First-principles data

We ran hybrid DFT (HSE06) on Sr₂BN₂I in P6₃/mmc, #194 and found that its computed lowest direct bandgap is 3.88 eV.
When CeThN₃ in C2/m, #12 is calculated with DFT-PBEsol, the density ρ is 9.11 g/cm^3.
When La₄NiPtSb₄ in P2₁/m, #11 (treated as non-magnetic) is calculated with DFT (r2SCAN), the formation energy from the elements is -1.30 eV per atom.
When SrCo₂B₂ in I4/mmm, #139 is calculated with DFT (r2SCAN), the shear modulus G is 75 GPa and the Young's modulus of elasticity is 184 GPa.
We ran PBE linear response on LaMnGe₂ in Cmcm, #63 (transition: Néel) and found that its Curie-Weiss temperature from linear response is 434 K.
When Sc₂PdIn in Fm-3m, #225 is calculated with DFT-PBE, the formation energy from the elements is -0.61 eV per atom.
We ran r²SCAN+rVV10 on Cs₂Al₅F₁₇ in Cmmm, #65 and found that its computed VBM–CBM gap is 8.39 eV.
When LiHgVO₄ in I2₁2₁2₁, #24 is calculated with a learned potential, which relaxed it where DFT didn't, the equilibrium volume predicted by a machine-learned interatomic potential is 12.67 Å3/atom, the formation energy from geometry optimization with a machine learning interatomic potential alone is -1.848 eV per atom and the energy above hull after MLIP-only relaxation is 46 meV/atom.